First-principles data

r²SCAN+rVV10 run on hydroxylated α-cristobalite SiO2(101) with 4.9 single silanols per nm², reaction O-Hf(C5H5)2Me* + H2O → O-Hf(C5H5)2(OH)* + CH4 (co-reactant's ligand exchange; following O-H* + HfCp2Me2 → O-Hf(C5H5)2Me* + CH4; the grafted Hf is bonded to one O of the surface), surface cell area 1.63 nm² finished: new Hf-O bond length in the product = 2.06 Å, new H-O bond length in the product = 0.99 Å